Calculated properties

1. cubic CaTiO3 (Pm-3m), starting from the Pm-3m structure: PBEsol (remark: doubtful: it includes the strain energy of another functional's geometry) energy relative to the Cmcm phase 58.50 meV per atom
2. GeS (P63mc): rev-vdW-DF2 energy relative to the Cmcm phase 164.8 meV per atom
3. CaSi (P63/mmc): TPSS (remark: doubtful: it includes the strain energy of another functional's geometry) energy relative to the Cmcm phase 452.4 meV per atom
4. cubic perovskite SrHfO3: PBEsol energy relative to the Cmcm phase 33.46 meV per atom
5. HfSi2 (P6/mmm): MACE-MPA-0 (machine-learned potential) energy relative to the Cmcm phase 430.0 meV per atom
6. bracewellite (HCrO2): PBE+U (remark: doubtful: it includes the strain energy of another functional's geometry) energy relative to the Cmcm phase -17.68 meV per atom
7. NaCl-type SnSe: LDA (remark: doubtful: it includes the strain energy of another functional's geometry) energy relative to the Cmcm phase -8.93 meV per atom
8. CuSe (F-43m): PBEsol+D3(BJ) (remark: doubtful: it includes the strain energy of another functional's geometry) energy relative to the Cmcm phase 24.42 meV per atom
9. high quartz (SiO2): non-SCC DFTB (tight binding) energy relative to the Cmcm phase -13.53 meV per atom
10. tetragonal NaNbO3 (P4/mbm): LDA (remark: doubtful: it includes the strain energy of another functional's geometry) energy relative to the Cmcm phase 5.30 meV per atom
11. rock-salt PbSe (Fm-3m): GFN1-xTB (tight binding) energy relative to the Cmcm phase 12.32 meV per atom
12. rock salt HgS (Fm-3m), initial structure: rock salt: PET-OMAD-S (machine-learned potential) (remark: doubtful: it includes the strain energy of another functional's geometry) energy relative to the Cmcm phase -90.30 meV per atom
13. zinc blende SnTe: rev-vdW-DF2 energy relative to the Cmcm phase 309.0 meV per atom
14. L21 Co2FeAl: LDA (remark: doubtful: it includes the strain energy of another functional's geometry) energy relative to the Cmcm phase -27.30 meV per atom
15. hexagonal-diamond Ge (P63/mmc): r2SCAN (remark: doubtful: it includes the strain energy of another functional's geometry) energy relative to the Cmcm phase -87.07 meV per atom
16. TlI (Fm-3m): LDA (VWN) (remark: doubtful: it includes the strain energy of another functional's geometry) energy relative to the Cmcm phase 14.62 meV per atom